[DFT (PBE)] Sr2HfSnO6 in P4/mmm: formation energy = -2.7 eV/atom
[HSE06@PBE] Na3AuH4O4 in Cm: computed smallest direct gap = 1.352 eV
[MACE-MPA-0 (machine-learned potential)] YHfNO2 in Pmma: volume = 14 Å³/atom
[r2SCAN meta-GGA] MnBr2, ultrathin sheet (remark: not the ground state): mean in-plane Young's modulus of the sheet = 32.36 N/m, largest spin moment on one atom = 4.523 μB
[PET-OMat-S+D3(BJ) (machine-learned potential)] Al5P4As in Imm2: formation energy = -0.5 eV/atom
[DFT-LDA] Cd3SeTe2 in P3m1, P3m1 ordering, 17% unlike pairs: formation energy = -0.3 eV/atom
[DFT-LDA] YScAlN3 in Imm2: computed smallest direct gap = 0.935 eV
[DFT (PBEsol)] TaGe2 in I4/mmm, +2% [100] uniaxial strain (remark: without LO-TO splitting): highest zone-center phonon = 226 cm-1